First-principles data

Calculations on Ir_6 cluster on low-cristobalite SiO₂(101) with 4.9 single silanol groups per square nanometre with r2SCAN+rVV10 (remark: this method missed its lab check; reactions weren't searched for, so a lower one may exist) yield an energy of the surface-bond-breaking configuration relative to the lowest-energy intact configuration of -1.06 eV.
With r2SCAN+rVV10, we obtain for a 2-atom Rh cluster on CH₃-terminated Si(111), with one CH₃ per top-layer Si atom (remark: this method missed its lab check; reactions weren't searched for, so a lower one may exist) an energy of the surface-bond-breaking configuration relative to the lowest-energy intact configuration of -4.03 eV.
With r2SCAN+rVV10, we obtain for cluster of 2 Mo atoms on freestanding single-layer MoS₂ with one S vacancy per 16 top-layer S sites (remark: this method missed its lab check; reactions weren't searched for, so a lower one may exist) an energy of the surface-bond-breaking configuration relative to the lowest-energy intact configuration of -0.56 eV.